First-principles data

According to rev-vdW-DF2, Zr(CH3O)(MeCp) adsorbed on Si-terminated ZrSi2(021) (axes c < a < b) has a carbon–oxygen bond length in the adsorbate of 1.42 angstrom.